With TASK on r2SCAN geometries, we obtain for Zn2SnO4 (P4122) with 1.56% of the O atoms replaced by H (7.7×10²⁰ cm⁻³) (periodic array of neutral dopants, site beside 3 Zn and 1 Sn, at the undoped r2SCAN lattice, site symmetry 1, no spin-orbit coupling) (remark: the same calculation in HSE06 missed its lab check) an optical m* for n-type carriers of 0.523 m_e and a ħω_p of 1.43 eV.
With TASK on r2SCAN geometries, we obtain for In2O3 in the Ia-3 structure with 1.56% substitution of In by Nb (4.8×10²⁰ cm⁻³) (periodic array of neutral dopants, site beside 6 O, at the undoped r2SCAN lattice, site symmetry 2, no spin-orbit coupling) (remark: the same calculation in HSE06 missed its lab check) an optical m* for n-type carriers of 0.412 m_e and a ħω_p of 1.79 eV.